Relaxed structures from a DFT study of interstitial H in amorphous In-Ge oxide (In:Ge = 5:1)

They can include metastable forms and reference structures, such as a clean host or a free molecule. Learned potentials proposed many of the starting structures, and made any amorphous part.

A periodic cell (Ge10HIn50O95, charge +1), relaxed in r2SCAN:
156
Lattice="12.6658 0 0 0 12.6658 0 0 0 12.6658" pbc="T T T"
Ge 8.291 4.988 0.059
O 9.151 6.502 0.111
O 0.074 0.768 0.16
In 3.173 2.308 0.157
O 3.525 5.23 0.169
O 7.088 9.346 0.203
Ge 8.764 9.824 0.173
O 8.752 11.573 0.417
O 2.895 0.17 0.529
O 10.003 1.318 0.502
O 4.724 8.04 0.462
In 10.805 12.041 0.621
O 6.61 5.247 0.683
In 0.252 8.738 0.825
O 11.626 6.964 0.998
O 2.408 9.548 1.051
O 6.348 12.344 1.132
In 11.638 2.345 1.158
O 8.744 3.706 1.176
O 9.826 9.285 1.436
O 4.76 2.163 1.477
In 6.738 2.691 1.485
O 12.297 10.842 1.472
O 2.094 3.415 1.554
Ge 2.958 4.974 1.825
In 1.155 12.353 1.787
In 6.085 8.9 1.941
In 9.685 7.292 2.04
In 4.537 0.153 2.054
In 12.342 5.617 2.421
O 1.742 6.098 2.391
In 7.991 12.061 2.532
O 12.261 3.598 2.616
O 4.6 10.471 2.56
Ge 2.974 9.803 2.671
O 7.741 1.429 2.837
O 7.662 7.435 2.81
O 12.453 0.985 2.891
In 6.254 5.721 2.902
O 0.185 8.561 2.93
O 10.095 11.819 2.939
O 4.23 4.714 2.983
O 4.99 7.4 2.964
O 2.658 0.905 3.149
O 10.294 5.575 3.076
In 1.281 2.499 3.335
O 6.956 3.833 3.314
In 9.077 3.868 3.306
O 1.856 11.001 3.261
In 11.365 10.014 3.371
O 7.175 10.204 3.423
O 5.397 0.062 4.029
O 10.224 8.237 4.013
O 3.047 8.661 3.979
In 1.347 7.421 4.265
In 10.865 0.562 4.354
O 9.928 2.449 4.489
In 8.286 8.792 4.524
O 12.646 5.881 4.65
In 6.783 1.603 4.704
Ge 4.441 7.394 4.655
In 5.414 10.711 4.742
O 1.963 3.51 4.995
O 5.653 5.919 5.027
O 12.04 11.173 5.033
In 3.455 0.621 5.104
In 3.958 4.371 5.137
O 8.211 12.613 5.113
O 8.804 5.03 5.187
In 10.612 6.27 5.161
O 3.067 6.404 5.185
O 4.713 2.308 5.333
In 1.53 10.823 5.36
O 5.327 8.647 5.501
O 3.623 11.218 5.607
O 0.948 8.86 5.828
O 1.606 0.172 6.053
O 9.452 10.216 6.09
In 0.531 4.186 6.307
O 8.055 7.725 6.264
O 11.069 0.787 6.411
In 9.359 3.246 6.395
In 7.238 5.719 6.419
O 6.703 10.605 6.441
Ge 8.222 11.474 6.428
O 7.312 2.607 6.472
O 11.152 4.405 6.526
O 11.04 7.225 7.025
In 11.26 11.472 7.029
O 4.527 4.39 7.182
In 5.196 2.401 7.449
In 6.349 8.671 7.4
In 1.164 7.76 7.51
O 6.133 0.405 7.671
O 0.724 5.749 7.75
In 9.651 8.525 7.794
O 0.797 2.693 7.855
O 8.611 5.059 7.924
O 3.256 7.657 7.89
O 8.892 12.129 7.942
In 1.897 0.226 8.118
O 6.222 6.623 8.114
O 3.404 1.68 8.213
In 11.634 1.794 8.297
O 9.629 2.369 8.282
In 10.753 5.526 8.328
H 1.422 5.438 8.429
In 7.879 1.321 8.481
In 4.277 5.941 8.578
O 12.547 12.356 8.563
O 7.967 9.151 8.679
O 10.789 10.153 8.667
O 5.332 9.578 9.04
O 3.178 11.406 8.97
In 5.332 11.745 9.016
O 1.118 9.07 9.08
O 6.351 2.623 9.234
In 3.251 9.211 9.296
O 2.562 5.037 9.372
In 2.291 2.934 9.477
O 11.434 3.953 9.455
In 7.751 5.821 9.655
O 9.834 6.864 9.689
In 9.285 11.325 9.95
In 12.354 10.133 10.14
O 1.647 1.002 10.343
O 7.156 11.245 10.348
O 11.637 1.648 10.447
O 5.671 4.871 10.436
O 8.518 0.791 10.514
In 6.976 9.149 10.544
Ge 5.678 3.119 10.752
O 3.706 7.26 10.79
O 4.927 0.016 10.877
Ge 0.031 0.321 11.023
O 3.949 2.807 10.991
Ge 12.256 4.165 10.969
O 12.531 5.919 10.992
O 6.913 7.164 10.975
O 8.502 4.299 11.114
O 11.097 11.791 11.106
O 9.162 9.495 11.174
O 0.939 11.416 11.244
In 2.981 11.992 11.162
In 9.695 2.343 11.288
O 1.257 3.679 11.307
In 2.048 5.85 11.268
O 3.441 9.899 11.285
In 10.838 7.125 11.542
O 11.864 8.89 11.694
In 6.823 0.078 11.822
O 6.639 2.339 12.019
In 5.286 6.317 11.992
O 11.148 3.727 12.259
Ge 3.23 8.507 12.327
O 1.721 7.584 12.403

A periodic cell (Ge10HIn50O95, charge +1), relaxed in HSE06:
156
Lattice="12.6658 0 0 0 12.6658 0 0 0 12.6658" pbc="T T T"
O 0.079 0.738 0.128
Ge 8.269 4.976 0.064
O 9.16 6.465 0.131
In 3.232 2.273 0.188
O 3.516 5.262 0.176
O 7.1 9.357 0.205
Ge 8.771 9.832 0.177
O 2.899 0.155 0.541
O 10.039 1.319 0.514
O 4.712 8.049 0.475
O 8.79 11.569 0.459
In 10.832 12.045 0.593
O 6.601 5.277 0.676
In 0.239 8.728 0.838
O 11.625 6.955 1.021
In 11.693 2.34 1.106
O 2.394 9.538 1.059
O 6.374 12.349 1.124
O 8.717 3.692 1.176
O 9.826 9.26 1.421
O 4.783 2.122 1.519
In 6.746 2.664 1.507
O 2.138 3.397 1.543
O 12.29 10.854 1.478
Ge 2.953 4.974 1.819
In 1.153 12.354 1.798
In 6.078 8.907 1.921
In 9.685 7.283 2.038
In 4.559 0.113 2.058
In 12.332 5.609 2.434
O 1.727 6.071 2.397
O 4.595 10.469 2.547
In 8.011 12.06 2.531
O 12.298 3.594 2.553
Ge 2.972 9.804 2.666
O 7.665 7.43 2.791
O 12.467 0.997 2.883
O 7.712 1.409 2.873
In 6.244 5.723 2.893
O 0.179 8.58 2.936
O 4.216 4.73 2.987
O 5.024 7.413 2.977
O 10.097 11.813 2.992
O 10.283 5.57 3.081
O 2.651 0.907 3.153
In 1.296 2.51 3.322
O 6.961 3.855 3.286
In 9.062 3.878 3.302
O 1.866 11.005 3.257
In 11.364 10.02 3.387
O 7.168 10.203 3.413
O 3.047 8.635 3.937
O 5.387 0.04 4.033
O 10.206 8.249 4.01
In 1.346 7.421 4.25
In 10.871 0.591 4.336
O 9.929 2.466 4.47
In 8.257 8.763 4.469
O 12.627 5.906 4.628
In 6.764 1.555 4.736
Ge 4.448 7.389 4.652
In 5.425 10.697 4.75
O 1.934 3.538 4.981
O 5.652 5.918 5.026
In 3.449 0.594 5.087
In 3.943 4.366 5.133
O 12.072 11.129 5.06
O 8.184 12.603 5.141
O 8.797 5.033 5.196
In 10.608 6.262 5.158
O 3.072 6.413 5.184
O 4.691 2.282 5.348
In 1.543 10.806 5.354
O 5.3 8.648 5.513
O 3.625 11.197 5.566
O 1.006 8.838 5.833
O 1.642 0.133 6.086
O 9.466 10.244 6.113
O 8.016 7.76 6.224
In 0.523 4.193 6.323
O 11.086 0.783 6.378
In 9.348 3.247 6.367
In 7.243 5.755 6.413
O 6.707 10.597 6.448
O 7.31 2.58 6.471
O 11.147 4.419 6.521
Ge 8.216 11.475 6.452
O 10.936 7.202 7.025
In 11.296 11.5 7.027
O 4.513 4.374 7.164
In 6.326 8.672 7.409
In 5.176 2.392 7.456
In 1.294 7.769 7.505
O 6.122 0.412 7.706
O 0.809 5.779 7.698
In 9.639 8.62 7.682
O 0.791 2.72 7.857
O 8.565 5.061 7.932
O 3.342 7.672 7.932
O 8.863 12.137 7.965
In 1.912 0.229 8.138
O 6.219 6.623 8.103
O 3.389 1.701 8.239
O 9.632 2.361 8.227
In 11.636 1.819 8.285
In 10.668 5.525 8.322
H 1.465 5.454 8.394
In 7.871 1.348 8.481
In 4.3 5.909 8.562
O 12.547 12.418 8.558
O 7.972 9.097 8.666
O 10.812 10.176 8.65
O 3.189 11.409 8.982
In 5.332 11.754 9.041
O 1.15 9.058 9.08
O 5.351 9.602 9.058
O 6.324 2.622 9.243
In 3.28 9.219 9.338
O 11.451 3.981 9.416
O 2.59 5.047 9.389
In 2.282 2.944 9.493
In 7.76 5.843 9.676
O 9.816 6.776 9.773
In 9.293 11.361 9.956
In 12.35 10.077 10.142
O 1.641 0.999 10.34
O 11.616 1.645 10.431
O 5.657 4.881 10.447
O 7.168 11.261 10.358
O 8.505 0.823 10.521
In 7.013 9.163 10.533
Ge 5.668 3.135 10.761
O 3.684 7.289 10.832
Ge 12.248 4.173 10.935
O 4.909 12.66 10.898
Ge 0.019 0.312 10.973
O 3.947 2.811 11.022
O 12.538 5.915 11.013
O 6.886 7.187 10.96
O 8.466 4.28 11.128
O 11.093 11.79 11.09
O 9.157 9.543 11.172
O 0.921 11.409 11.177
In 2.959 11.986 11.169
In 9.693 2.334 11.318
O 1.237 3.687 11.273
In 2.045 5.855 11.274
O 3.416 9.904 11.313
In 10.849 7.085 11.569
O 11.853 8.864 11.704
In 6.799 0.092 11.814
O 6.598 2.34 12.037
In 5.28 6.34 11.991
O 11.149 3.713 12.223
Ge 3.214 8.501 12.339
O 1.706 7.582 12.421

A periodic cell (Ge10HIn50O95, charge +1), relaxed in r2SCAN:
156
Lattice="12.6658 0 0 0 12.6658 0 0 0 12.6658" pbc="T T T"
O 0.308 0.988 0.141
Ge 8.291 4.961 0.07
O 3.488 5.295 0.125
O 9.164 6.474 0.104
O 7.034 9.364 0.192
Ge 8.711 9.822 0.174
O 10.058 1.277 0.443
O 4.727 8.012 0.459
O 8.673 11.571 0.465
O 2.908 0.155 0.558
O 6.629 5.282 0.689
In 10.739 11.985 0.665
In 0.263 8.754 0.823
O 11.623 6.998 1.006
O 2.416 9.551 1.037
O 6.389 0.056 1.168
In 11.612 2.344 1.181
O 8.758 3.671 1.182
O 9.806 9.293 1.408
In 6.893 2.465 1.466
O 2.082 3.34 1.491
O 12.31 10.887 1.468
O 4.799 2.314 1.609
Ge 2.917 4.924 1.738
In 1.149 12.373 1.838
In 6.078 8.812 1.939
In 4.477 0.244 2.042
In 9.668 7.293 2.026
H 4.483 2.972 2.263
In 12.323 5.626 2.414
O 1.733 6.048 2.367
O 4.641 10.46 2.517
O 12.242 3.606 2.621
Ge 3.005 9.811 2.646
In 7.984 12.047 2.593
O 7.638 7.414 2.805
O 12.429 0.991 2.915
O 7.963 1.42 2.929
O 4.171 4.566 2.928
In 6.247 5.625 2.88
O 4.963 7.29 2.924
O 0.217 8.611 2.928
O 10.261 5.559 3.05
O 10.109 11.797 2.97
O 2.662 0.957 3.184
O 6.94 3.728 3.294
In 9.076 3.828 3.34
O 1.921 11.026 3.269
In 1.251 2.534 3.355
In 11.373 10.01 3.41
O 7.188 10.191 3.384
O 3.066 8.643 3.933
O 5.448 0.08 3.97
O 10.209 8.245 3.972
In 1.342 7.431 4.267
In 10.805 0.585 4.396
In 8.275 8.776 4.511
O 9.95 2.485 4.602
O 12.623 5.911 4.593
Ge 4.441 7.362 4.62
In 6.821 1.618 4.716
In 5.441 10.714 4.693
O 1.933 3.521 5.032
O 5.634 5.864 5.002
In 3.465 0.613 5.128
In 3.93 4.354 5.146
In 10.592 6.244 5.138
O 12.095 11.115 5.067
O 8.244 12.601 5.13
O 8.76 5.04 5.155
O 3.06 6.386 5.161
O 4.723 2.296 5.321
O 5.346 8.625 5.431
In 1.583 10.764 5.373
O 3.676 11.219 5.594
O 1.048 8.814 5.881
O 1.626 0.114 6.069
O 9.487 10.216 6.108
O 8.004 7.742 6.245
In 0.56 4.279 6.385
In 7.229 5.738 6.413
O 6.729 10.578 6.388
Ge 8.243 11.457 6.445
O 11.118 0.716 6.45
O 7.308 2.598 6.511
In 9.328 3.347 6.499
O 11.147 4.418 6.509
O 10.938 7.288 6.923
In 11.321 11.418 7.045
O 4.507 4.362 7.182
In 5.216 2.394 7.447
In 6.321 8.668 7.373
O 6.13 0.379 7.64
In 1.264 7.642 7.551
O 0.49 5.8 7.79
In 9.625 8.543 7.785
O 0.789 2.692 7.872
O 8.634 5.064 7.888
O 3.355 7.659 7.87
O 8.87 12.116 7.967
In 1.918 0.21 8.121
O 6.248 6.621 8.114
O 3.399 1.665 8.164
In 11.632 1.788 8.286
O 9.62 2.328 8.323
In 10.997 5.638 8.304
In 7.855 1.302 8.495
In 4.328 5.923 8.581
O 7.95 9.169 8.659
O 10.808 10.167 8.702
O 12.602 12.361 8.659
O 5.341 9.592 9.021
O 3.181 11.407 8.991
In 5.338 11.745 9.009
O 1.162 9.044 9.081
O 6.274 2.533 9.293
In 3.278 9.192 9.306
In 2.337 3.017 9.356
O 11.329 3.957 9.498
O 2.71 5.036 9.452
In 7.838 5.805 9.645
O 9.891 6.873 9.661
In 9.307 11.332 9.962
In 12.409 10.128 10.14
O 11.68 1.654 10.438
O 7.17 11.241 10.351
O 8.544 0.783 10.523
O 1.725 1.074 10.491
O 5.676 4.829 10.461
In 6.971 9.138 10.52
Ge 5.582 3.083 10.803
O 3.727 7.325 10.783
O 6.935 7.146 10.941
O 4.946 12.657 10.877
Ge 0.046 0.324 11.032
O 3.869 2.76 11.036
Ge 12.226 4.178 10.963
O 12.528 5.921 11.003
O 8.517 4.283 11.122
In 9.736 2.369 11.207
In 2.046 5.906 11.202
O 9.15 9.511 11.183
O 11.125 11.814 11.172
In 3.023 11.951 11.187
O 1.234 3.679 11.268
O 3.493 9.904 11.296
O 0.962 11.436 11.269
In 10.838 7.145 11.543
O 11.863 8.915 11.697
In 6.839 0.092 11.794
O 6.612 2.322 12.03
In 5.297 6.3 11.967
O 11.154 3.723 12.274
Ge 3.246 8.5 12.316
In 2.414 2.169 12.433
O 1.709 7.62 12.361

A periodic cell (Ge10HIn50O95, charge +1), relaxed in HSE06:
156
Lattice="12.6658 0 0 0 12.6658 0 0 0 12.6658" pbc="T T T"
Ge 8.274 4.933 0.078
O 9.184 6.417 0.143
O 3.48 5.343 0.153
O 7.072 9.398 0.212
Ge 8.756 9.823 0.197
O 0.46 1.089 0.323
O 10.15 1.244 0.421
O 4.739 8.038 0.444
In 10.889 11.989 0.397
O 2.954 0.098 0.545
O 8.824 11.556 0.511
O 6.631 5.298 0.692
In 0.262 8.73 0.863
O 11.639 6.965 1.047
O 6.442 0.029 1.142
O 2.404 9.508 1.057
In 11.68 2.334 1.169
O 8.743 3.638 1.18
O 9.813 9.238 1.427
O 12.297 10.93 1.439
In 6.892 2.456 1.482
O 2.108 3.358 1.509
O 4.83 2.28 1.684
Ge 2.918 4.931 1.755
In 6.074 8.835 1.922
In 1.137 12.425 1.89
In 4.51 0.207 2
In 9.669 7.268 2.045
H 4.491 2.933 2.319
In 12.329 5.605 2.446
O 1.727 6.048 2.385
O 4.638 10.465 2.501
O 12.241 3.601 2.617
Ge 3.005 9.828 2.642
In 8.074 12.049 2.56
O 7.634 7.418 2.79
O 7.932 1.402 2.945
O 4.177 4.59 2.941
In 6.23 5.636 2.88
O 4.986 7.318 2.927
O 12.423 1.012 3.048
O 0.188 8.65 2.95
O 10.257 5.547 3.065
O 2.65 0.966 3.158
O 10.095 11.767 3.173
O 6.95 3.756 3.276
In 9.056 3.846 3.346
O 1.916 11.03 3.265
In 1.255 2.548 3.357
In 11.346 10.039 3.433
O 7.185 10.214 3.379
O 3.066 8.639 3.9
O 5.411 0.079 3.955
O 10.184 8.245 3.997
In 1.341 7.446 4.256
In 10.791 0.66 4.416
In 8.239 8.759 4.45
O 9.885 2.516 4.634
O 12.607 5.941 4.595
Ge 4.443 7.381 4.614
In 6.79 1.604 4.721
In 5.456 10.724 4.689
O 1.919 3.575 5.012
O 5.635 5.891 4.999
In 3.467 0.595 5.065
In 10.582 6.25 5.135
O 12.152 10.998 5.146
In 3.925 4.371 5.152
O 8.738 5.089 5.161
O 3.068 6.407 5.157
O 8.162 12.642 5.192
O 4.695 2.289 5.326
O 5.33 8.642 5.439
In 1.607 10.737 5.373
O 3.681 11.213 5.552
O 1.142 8.778 5.899
O 1.666 0.091 6.076
O 9.454 10.279 6.122
O 7.964 7.809 6.224
In 0.551 4.312 6.367
In 7.213 5.798 6.418
O 6.689 10.597 6.428
O 11.162 0.71 6.461
O 7.261 2.616 6.502
In 9.256 3.41 6.5
O 11.136 4.405 6.528
Ge 8.186 11.493 6.476
O 10.857 7.272 6.922
In 11.287 11.418 7.005
O 4.534 4.384 7.168
In 5.224 2.412 7.439
In 6.302 8.689 7.395
In 1.375 7.611 7.545
In 9.591 8.628 7.642
O 6.14 0.386 7.694
O 0.473 5.839 7.745
O 0.798 2.742 7.845
O 8.604 5.098 7.882
O 3.428 7.648 7.916
O 8.852 12.134 7.987
In 2.02 0.225 8.083
O 6.26 6.652 8.126
O 3.413 1.725 8.169
In 11.601 1.947 8.217
O 9.581 2.352 8.275
In 11.004 5.665 8.3
In 7.836 1.333 8.538
In 4.371 5.891 8.612
O 10.87 10.144 8.629
O 7.985 9.191 8.674
O 12.658 12.476 8.678
O 3.195 11.387 8.976
In 5.341 11.735 9.029
O 1.195 8.966 9.101
O 5.364 9.591 9.064
O 6.223 2.541 9.32
In 3.303 9.177 9.34
In 2.328 3.028 9.367
O 11.373 3.966 9.458
O 2.71 5.047 9.457
In 7.906 5.826 9.67
O 9.928 6.774 9.752
In 9.257 11.261 9.897
In 12.386 9.934 10.146
O 1.711 1.023 10.395
O 11.663 1.631 10.388
O 7.167 11.24 10.381
Ge 0.024 0.186 10.498
O 8.509 0.818 10.545
O 5.598 4.826 10.486
In 6.999 9.131 10.544
Ge 5.51 3.083 10.823
O 3.722 7.332 10.816
Ge 12.236 4.144 10.943
O 6.937 7.138 10.937
O 11.093 11.758 10.947
O 4.916 12.623 10.873
O 12.556 5.876 11.041
O 3.808 2.731 11.079
O 8.492 4.264 11.133
O 0.894 11.407 11.137
In 9.744 2.334 11.246
O 1.228 3.636 11.239
In 2.062 5.897 11.219
O 9.149 9.517 11.196
In 2.981 11.939 11.195
O 3.433 9.9 11.311
In 10.867 7.047 11.611
In 6.795 0.126 11.767
O 11.817 8.865 11.76
In 5.3 6.309 11.977
O 6.538 2.334 12.055
O 11.154 3.687 12.238
Ge 3.232 8.489 12.328
O 1.69 7.623 12.352
In 2.31 2.11 12.455

A periodic cell (Ge10HIn50O95, charge +1), relaxed in r2SCAN:
156
Lattice="12.6658 0 0 0 12.6658 0 0 0 12.6658" pbc="T T T"
Ge 8.277 4.999 0.063
O 9.144 6.509 0.098
Ge 8.746 9.815 0.134
O 0.086 0.753 0.189
In 3.177 2.332 0.192
O 3.514 5.214 0.153
O 7.061 9.368 0.175
O 8.74 11.574 0.364
O 4.719 8.018 0.466
O 2.882 0.182 0.556
O 10.008 1.302 0.56
In 10.803 12.014 0.63
O 6.602 5.258 0.688
In 0.26 8.725 0.837
O 11.621 6.971 0.992
O 2.396 9.524 1.052
O 6.313 12.336 1.096
In 11.665 2.341 1.169
O 8.733 3.709 1.176
O 9.805 9.299 1.4
O 4.767 2.159 1.503
In 6.752 2.659 1.489
O 12.297 10.843 1.506
O 2.072 3.424 1.577
Ge 2.945 4.99 1.812
In 6.07 8.888 1.92
In 1.135 12.376 1.851
In 9.677 7.311 2.021
In 4.521 0.149 2.062
In 12.346 5.633 2.418
O 1.743 6.121 2.384
In 7.943 12.013 2.444
O 12.229 3.614 2.637
O 4.583 10.475 2.56
Ge 2.957 9.796 2.667
O 7.766 1.377 2.826
O 7.642 7.434 2.783
O 12.384 0.999 2.925
In 6.227 5.715 2.896
O 0.197 8.561 2.944
O 10.049 11.771 2.917
O 4.216 4.721 2.975
O 4.971 7.413 2.966
O 10.287 5.598 3.054
O 2.608 0.936 3.177
O 6.932 3.806 3.313
In 9.052 3.933 3.305
O 1.871 11.01 3.289
In 1.23 2.536 3.383
In 11.379 10.005 3.404
O 7.16 10.205 3.4
O 5.417 0.072 4.024
O 10.201 8.255 3.974
O 3.034 8.676 3.994
In 10.59 0.638 4.237
In 1.334 7.428 4.306
O 9.814 2.513 4.542
In 8.266 8.785 4.503
O 12.635 5.891 4.614
In 6.806 1.624 4.686
Ge 4.425 7.407 4.657
In 5.388 10.724 4.726
O 5.642 5.947 5.01
In 3.413 0.65 5.122
O 1.945 3.52 5.051
In 3.953 4.37 5.129
O 8.748 5.117 5.145
In 10.608 6.278 5.142
O 12.086 11.033 5.106
O 8.379 0.019 5.152
O 3.062 6.401 5.196
O 4.698 2.303 5.323
In 1.562 10.752 5.4
O 5.285 8.681 5.504
O 3.624 11.273 5.646
O 1.037 8.8 5.919
H 12.479 0.664 6.014
O 1.535 0.156 6.069
O 9.483 10.212 6.071
O 11.504 0.799 6.173
O 7.985 7.769 6.254
In 9.287 3.417 6.442
In 0.565 4.281 6.398
In 7.192 5.759 6.432
O 6.742 10.633 6.372
Ge 8.268 11.474 6.409
O 7.283 2.609 6.471
O 11.144 4.428 6.501
O 10.946 7.286 6.942
In 11.257 11.386 7.028
O 4.631 4.408 7.141
In 5.227 2.401 7.435
In 6.324 8.708 7.386
In 1.24 7.634 7.584
O 6.183 0.379 7.653
O 0.494 5.78 7.826
In 9.609 8.506 7.815
O 0.812 2.693 7.885
O 8.596 5.04 7.888
O 3.33 7.663 7.899
O 9.025 12.126 7.892
In 1.879 0.242 8.146
O 9.688 2.201 8.062
O 6.245 6.666 8.142
O 3.42 1.677 8.183
In 11.007 5.623 8.314
In 11.661 1.874 8.406
In 7.907 1.297 8.47
O 12.474 12.411 8.508
In 4.32 5.93 8.559
O 7.951 9.228 8.652
O 10.804 10.114 8.696
O 5.329 9.617 9.029
O 3.162 11.42 8.973
In 5.312 11.774 9.004
O 1.146 9.044 9.096
O 6.359 2.567 9.247
In 3.259 9.219 9.309
In 2.331 2.958 9.476
O 11.298 3.919 9.498
O 2.772 4.982 9.479
In 7.81 5.807 9.645
O 9.868 6.861 9.643
In 9.314 11.314 9.938
In 12.376 10.093 10.154
O 1.63 0.996 10.325
O 7.183 11.265 10.317
O 8.562 0.809 10.492
O 11.63 1.651 10.527
O 5.742 4.838 10.464
In 6.962 9.154 10.517
Ge 5.698 3.093 10.764
O 3.716 7.308 10.802
O 4.93 0 10.875
O 3.98 2.742 11.019
Ge 12.225 4.142 10.963
O 12.494 5.901 10.953
O 6.929 7.162 10.95
Ge 0.032 0.313 11.058
O 8.519 4.295 11.13
O 9.154 9.473 11.144
O 11.11 11.78 11.12
In 2.033 5.855 11.208
O 0.944 11.411 11.234
In 2.984 11.998 11.187
O 1.231 3.675 11.275
O 3.449 9.913 11.305
In 9.668 2.351 11.381
In 10.832 7.123 11.533
O 11.851 8.89 11.717
In 6.833 0.068 11.796
O 6.68 2.311 12.027
In 5.286 6.308 11.964
O 11.153 3.731 12.299
Ge 3.231 8.49 12.309
O 1.709 7.575 12.375

A periodic cell (Ge10HIn50O95, charge +1), relaxed in HSE06:
156
Lattice="12.6658 0 0 0 12.6658 0 0 0 12.6658" pbc="T T T"
Ge 8.261 4.992 0.065
O 9.162 6.476 0.108
Ge 8.754 9.822 0.125
O 0.099 0.732 0.179
In 3.233 2.29 0.228
O 3.514 5.245 0.164
O 7.075 9.375 0.166
O 8.774 11.568 0.394
O 4.713 8.03 0.46
O 2.894 0.161 0.569
O 10.042 1.304 0.581
In 10.824 12.017 0.633
O 6.601 5.297 0.678
In 0.258 8.712 0.851
O 11.628 6.961 1.012
In 11.712 2.339 1.136
O 2.39 9.51 1.054
O 6.34 12.337 1.082
O 8.709 3.704 1.18
O 9.801 9.277 1.378
O 4.796 2.113 1.544
In 6.77 2.623 1.511
O 12.295 10.854 1.528
O 2.117 3.402 1.572
Ge 2.945 4.984 1.808
In 6.065 8.889 1.888
In 1.136 12.381 1.876
In 9.688 7.308 2.01
In 4.546 0.104 2.058
In 12.344 5.634 2.436
O 1.737 6.092 2.39
In 7.959 12 2.431
O 4.583 10.47 2.542
O 12.268 3.619 2.586
Ge 2.96 9.794 2.657
O 7.649 7.423 2.754
O 12.387 1.018 2.914
O 7.749 1.346 2.86
In 6.216 5.707 2.879
O 0.201 8.567 2.949
O 4.208 4.727 2.981
O 5.01 7.418 2.968
O 10.05 11.769 2.956
O 10.283 5.605 3.061
O 2.592 0.939 3.182
O 6.937 3.82 3.286
In 9.035 3.964 3.306
O 1.888 11.006 3.289
In 1.238 2.547 3.378
In 11.398 10.008 3.432
O 7.155 10.199 3.379
O 3.048 8.648 3.95
O 5.41 0.049 4.022
O 10.184 8.277 3.969
In 10.556 0.687 4.196
In 1.35 7.423 4.3
In 8.228 8.739 4.43
O 9.802 2.547 4.529
O 12.62 5.922 4.6
Ge 4.441 7.396 4.645
In 6.797 1.575 4.721
In 5.404 10.708 4.723
O 1.913 3.552 5.044
O 5.653 5.943 5.005
In 3.415 0.617 5.099
In 3.94 4.36 5.125
In 10.612 6.283 5.142
O 8.367 0.024 5.185
O 8.75 5.133 5.151
O 3.082 6.4 5.182
O 12.142 10.942 5.155
O 4.68 2.274 5.337
In 1.594 10.724 5.405
O 5.274 8.677 5.503
O 3.639 11.25 5.612
H 12.467 0.638 5.948
O 1.118 8.767 5.924
O 1.572 0.123 6.086
O 11.498 0.761 6.095
O 9.526 10.265 6.126
O 7.968 7.812 6.212
In 9.273 3.434 6.44
In 0.553 4.28 6.423
In 7.211 5.807 6.421
O 6.76 10.626 6.361
Ge 8.269 11.485 6.437
O 7.278 2.594 6.475
O 11.133 4.447 6.498
O 10.882 7.287 6.942
In 11.292 11.414 7.024
O 4.577 4.385 7.131
In 5.201 2.396 7.444
In 6.307 8.711 7.384
In 1.268 7.637 7.603
O 6.16 0.39 7.679
In 9.609 8.615 7.715
O 0.466 5.814 7.801
O 0.802 2.715 7.895
O 8.572 5.051 7.885
O 3.336 7.66 7.94
O 8.964 12.139 7.937
O 9.692 2.187 8.021
O 6.225 6.665 8.111
In 1.876 0.258 8.154
O 3.402 1.693 8.22
In 10.985 5.645 8.309
In 11.656 1.906 8.428
In 7.894 1.324 8.47
In 4.316 5.912 8.534
O 12.46 12.483 8.482
O 7.944 9.167 8.637
O 10.816 10.156 8.699
O 5.33 9.635 9.027
O 3.156 11.428 8.972
In 5.299 11.781 9.016
O 1.146 9.053 9.096
O 6.331 2.562 9.258
In 3.261 9.231 9.319
In 2.328 2.965 9.499
O 11.316 3.936 9.478
O 2.786 4.985 9.497
In 7.84 5.829 9.653
O 9.882 6.797 9.702
In 9.32 11.364 9.956
In 12.36 10.056 10.172
O 1.617 0.99 10.327
O 7.185 11.278 10.321
O 8.549 0.839 10.502
O 11.616 1.652 10.535
O 5.744 4.843 10.478
In 6.989 9.17 10.499
Ge 5.694 3.108 10.776
O 3.704 7.315 10.828
Ge 12.223 4.143 10.949
O 6.919 7.18 10.921
O 4.905 12.641 10.887
Ge 0.022 0.311 11.046
O 12.512 5.89 10.979
O 3.982 2.751 11.057
O 8.498 4.28 11.142
O 9.149 9.525 11.13
O 11.108 11.791 11.128
In 2.043 5.847 11.226
O 0.924 11.408 11.187
In 2.958 11.987 11.184
O 1.218 3.673 11.257
O 3.414 9.909 11.307
In 9.664 2.344 11.417
In 10.855 7.084 11.556
O 11.842 8.869 11.736
In 6.803 0.08 11.78
In 5.29 6.33 11.949
O 6.648 2.308 12.045
O 11.155 3.718 12.28
Ge 3.219 8.482 12.308
O 1.702 7.57 12.384
